hydroxylated α-cristobalite SiO$_2$(101) (single silanols, 4.9 OH/nm²), C atom (in C7H12HfNS; bonded to H, 2 C and Hf; one of 5 alike) of the adsorbed product of the step O-Hf(C5H5)(NMe2)2* + H2S → O-Hf(C5H5)(NMe2)(SH)* + HNMe2 (earlier: HfCp(NMe2)3 binds at O-H and loses NMe2 as HNMe2), surface coverage 0.61 nm⁻² / HSE06 ΔSCF on r2SCAN+rVV10 geometries (remark: not checked against measurements; the product may have lower forms) / C 1s binding energy shift relative to C bonded to H, 2 C and Hf in gas-phase HfCp(NMe2)3 0.47 eV
aminated m-HfO$_2$(001) surface with bridging NH$_2$ and bridging OH coverages of 3.8 and 3.8 nm⁻², respectively, C atom (bonded to 3 H and C) of intact adsorbed acetic acid, surface coverage 0.95 nm⁻² / HSE06 ΔSCF on r2SCAN+rVV10 geometries (remark: not checked against measurements; the surface is metastable, as it has a lower form; at best metastable, as a reacted form is lower; a bond of the surface opens) / ΔBE(C 1s) vs. C bonded to 3 H and C in AcOH(g) -1.86 eV
Si(100)-(2×1), with one OH and one H on each dimer, and every OH on the same side of the row, C atom (in C6H16HfN2; bonded to 2 H, N and C; one of 2 alike) of the adsorbed product of the step O-H* + O-Hf(NEtMe)3* → (O)2Hf(NEtMe)2* + HNEtMe (earlier: Hf(NEtMe)4 binds at O-H and loses NEtMe as HNEtMe), coverage 0.85 per nm² / PBEsol ΔSCF on r2SCAN+rVV10 geometries (remark: not checked against measurements; the product may have lower forms) / C 1s binding energy shift relative to C bonded to 2 H, N and C in gas-phase Hf(NEtMe)4 -0.56 eV
Ir(111) slab with a p(2×2) array of O adatoms in threefold fcc positions (¼ monolayer), C atom (bonded to 3 H and C; one of 2 alike) of intact adsorbed iPrOH, surface coverage 0.98 nm⁻² / r2SCAN ΔSCF on r2SCAN+rVV10 geometries (remark: not checked against measurements; the hole is probably overscreened in this small cell) / core-level C 1s binding-energy shift (relative to C bonded to 3 H and C in gaseous iPrOH, after adding the adsorbate-free surface's work function) -0.24 eV / final-state (screening) part of the C 1s shift (relative to C bonded to 3 H and C in gaseous iPrOH, after adding the adsorbate-free surface's work function) -1.43 eV
Ru(0001), with a quarter layer of O in hcp hollows (2×2), C atom (bonded to 3 F and C) of intact adsorbed CF3COOH, coverage 0.99 per nm² / PBEsol ΔSCF on r2SCAN+rVV10 geometries (remark: not checked against measurements) / C 1s core-level shift (CLS) referenced to C with 3 F and one C as neighbors in the free CF$_3$COOH molecule, with the surface's pre-adsorption work function added -1.74 eV
SiO$_2$/4H-SiC(1-100), C atom (bonded to 1 O at 1.47 Å and 3 Si at 1.87 to 1.90 Å; 1.1 Å into the 4H-SiC from the interface) in a stack / HSE06 ΔSCF (remark: atoms' shifts narrowly missed their lab check; one small model of the interface) / C 1s CLS vs. mean BE inside 4H-SiC 1.49 eV
clean (100) surface of TiN, C atom (in C4F5; bonded to 2 C and F) of reacted hexafluorobutadiene (split into C4F5 (on Ti) and F (on Ti)), surface coverage 0.86 nm⁻² / RPBE ΔSCF on r2SCAN+rVV10 geometries (remark: not checked against measurements; other products may be lower) / core-level C 1s binding-energy shift (relative to C bonded to 2 C and F in gaseous C4F6, after adding the adsorbate-free surface's work function) -4.07 eV
am-Al$_2$O$_3$ with a surface OH concentration of 7.2 per nm², C atom (in a molecule with no bond to the surface; bonded to 3 H and Si; C-Si 1.86 Å; one of 2 alike) of intact adsorbed SiMe3Cl, surface coverage 0.90 nm⁻² / PBEsol ΔSCF on r2SCAN+rVV10 geometries (remark: not checked against measurements; one small patch, and a learned potential made the glass; the surface is metastable, as it has a lower form; at best metastable, as a reacted form is lower) / C 1s binding energy shift relative to C bonded to 3 H and one Si in gas-phase SiMe3Cl -0.96 eV
pristine molybdenum (110) substrate, C atom (bonded to 3 H and N; 5.1 Å above the adsorbate-free surface's top heavy atom; one of 4 alike) of intact adsorbed Sn(NMe2)4, surface coverage 0.89 nm⁻² / PBEsol ΔSCF on r2SCAN+rVV10 geometries (remark: not checked against measurements; at best metastable, as a reacted form is lower; the hole is probably overscreened in this small cell; a charge-transfer final state, so the main line may lie higher) / vacuum-referenced C 1s binding-energy shift (using the adsorbate-free surface work function) relative to C bonded to 3 H and N in gaseous Sn(NMe2)4 -0.63 eV
cubic diamond (C), boron–hydrogen complex (B$_{C}$–H$_{i}$), charge 0, atom: C with 1 H at 1.13 Å, 3 C at 1.52 to 1.53 Å and 1 B at 1.87 Å, 1.1 Å from the defect / HSE06 ΔSCF on r2SCAN geometries (remark: such values missed their lab check; it made C-H's shift too negative) / C 1s core-level binding energy shift from the defect-free crystal 0.33 eV